Within r²SCAN+rVV10, 3R-silver ferrite is found to have an E_form of -1.14 eV atom⁻¹.

Cd2SbSe2I3 (R3m) was studied in r2SCAN meta-GGA, where its E_form equals -0.57 eV atom⁻¹.

TlPbOF (Pmn21) was studied in r²SCAN+rVV10, where its E_form equals -1.55 eV atom⁻¹.

Sb2TeI2O15 (R3c) was studied in r²SCAN+rVV10, where its E_form equals -0.80 eV atom⁻¹.